First-principles data

formula  case  functional  remark  result
interstitial O at the Σ3 (111)[1-10] STGB in CsCl-structured NiAl  1.76 solute atoms per nm²  r2SCAN + Landauer transport  this method missed its lab check on pure metals' clean boundaries; may not be converged  Δγ_GB (specific resistance change from the clean GB) 0.102 fΩ m²; resistance-area product 0.802 fΩ m²; mean reflection coefficient for electrons 46.4 %; Landauer–Büttiker conductance per unit area 0.5790 ×10¹⁵ S/m²
C interstitial at the asymmetric Σ33 (-2 -13 5)/(-3 -3 2) grain boundary in bcc Mo (misorientation angle 33.6°)  site ranked 2 of 76 from the most stable by a learned potential, 0.72 solute atoms per nm²  LAK + Landauer transport  the same calculation in r2SCAN missed its lab check on pure metals' clean boundaries  Δγ_GB (specific resistance change from the clean GB) 0.028 fΩ m²; resistance-area product 0.914 fΩ m²; R̄ (incident from (-2 -13 5) grain) 52.0 %; R̄ (incident from (-3 -3 2) grain) 51.5 %; Landauer–Büttiker conductance per unit area 0.5660 ×10¹⁵ S/m²
Al segregated to the Σ11 (113)[1-10] symmetric tilt GB in face-centred cubic Rh  substituting for Rh, 1.19 solute atoms per nm²  PBEsol + Landauer transport  the same calculation in r2SCAN missed its lab check on pure metals' clean boundaries; may not be converged  Δγ_GB (specific resistance change from the clean GB) 0.052 fΩ m²; resistance-area product 0.253 fΩ m²; mean reflection coefficient for electrons 37.3 %; Landauer–Büttiker conductance per unit area 1.473 ×10¹⁵ S/m²
F at the Σ = 9 (221)[1-10] symmetric tilt grain boundary in fcc Cu  substituting for Cu, 5.21 solute atoms per nm²  LAK + Landauer transport  the same calculation in r2SCAN missed its lab check on pure metals' clean boundaries; the solute changed the boundary's structure  Δγ_GB (specific resistance change from the clean GB) 0.529 fΩ m²; resistance-area product 0.782 fΩ m²; mean reflection coefficient for electrons 47.1 %; Landauer–Büttiker conductance per unit area 0.6022 ×10¹⁵ S/m²
N segregated to the Σ11 (113)[1-10] symmetric tilt GB in face-centred cubic Ir  interstitial, 8.16 solute atoms per nm²  PBEsol+SOC + Landauer transport  the same calculation in r2SCAN missed its lab check on pure metals' clean boundaries; may not be converged  Δγ_GB (specific resistance change from the clean GB) 0.217 fΩ m²; resistance-area product 0.545 fΩ m²; mean reflection coefficient for electrons 51.4 %; Landauer–Büttiker conductance per unit area 0.9421 ×10¹⁵ S/m²
N at the (10-12)[1-210] symmetric tilt boundary in hexagonal close-packed Ru  interstitial, 1.46 solute atoms per nm²  LAK + Landauer transport  the same calculation in r2SCAN missed its lab check on pure metals' clean boundaries; may not be converged  Δγ_GB (specific resistance change from the clean GB) -0.040 fΩ m²; resistance-area product 0.510 fΩ m²; mean reflection coefficient for electrons 47.2 %; Landauer–Büttiker conductance per unit area 0.9239 ×10¹⁵ S/m²
Σ7(321)[-111] symmetric tilt GB of CsCl-type RuAl with Al replacing Ru  1.0 solute atoms per nm²  PBEsol + Landauer transport  the same calculation in r2SCAN missed its lab check on pure metals' clean boundaries; may not be converged  Δγ_GB (specific resistance change from the clean GB) 0.010 fΩ m²; resistance-area product 1.07 fΩ m²; mean reflection coefficient for electrons 59.5 %; Landauer–Büttiker conductance per unit area 0.5539 ×10¹⁵ S/m²
interstitial N solute at the Σ5 symmetric tilt grain boundary with boundary plane (210) and tilt axis [001] in L1_2-structured Al3Sc  0.89 solute atoms per nm²  PBEsol + Landauer transport  the same calculation in r2SCAN missed its lab check on pure metals' clean boundaries; may not be converged  Δγ_GB (specific resistance change from the clean GB) 0.050 fΩ m²; resistance-area product 1.53 fΩ m²; mean reflection coefficient for electrons 46.9 %; Landauer–Büttiker conductance per unit area 0.3070 ×10¹⁵ S/m²